Simulation summary

MgZnO₂(Pmc21):Nb_Mg 6.25%, 1.3×10²¹ cm⁻³, atomically ordered alloy, neutral dopants on a regular lattice, r2SCAN cell of the dopant-free crystal, SOC off
functional: DFT (r2SCAN)
remark: not checked against measurements
Fermi level above the conduction band edge (undoped host with as many electrons in jellium): 1.101 eV

AlSb (space group F-43m), recoiling Sb atom, bonded to 4 Al, 144-atom cell at 0 K, kicked about 3° off [100], 52° from pointing at a bonded neighbour, on a line that passes 2.0 Å from the Al atom 4.7 Å ahead, one trajectory after a recoil of 13.1 eV
functional: RPBE on r²SCAN geometries
remark: not checked against measurements
energy stored in the relaxed damage: 6.72 eV

a Si vacancy near the interface of HfO2 on Si(001), 0.3 Å into the Si from interface 2, the lower (001) face of Si against HfO2, at a site bonded to 2 O + 2 Si
functional: HISS
remark: one site in one model; one charge is only metastable; the defect moves or rebonds away from this site; includes a wider rearrangement of the stack; the same calculation in HSE06 missed its lab check
transition level above valence band of Si (+2/+1): 1.45 eV
transition level above valence band of Si (+1/0): -0.85 eV

2H-molybdenum ditelluride, point defect La_Mo
functional: hybrid DFT (HSE06)
remark: the carriers may be the host's own; less sure for a partly filled d or f shell; not checked against measurements
transition level above valence band (0/-1): 0.42 eV
transition level below conduction band (0/-1): 0.79 eV
transition level above valence band (-1/-2): 0.73 eV
transition level below conduction band (-1/-2): 0.48 eV